Computed values

Calculations on Pd2AuSe3 (P-3m1) with r²SCAN yield an EFG V$_{zz}$ (Se) of 12.5 ×10²¹ V/m² and a η of the EFG at Se of 0.60.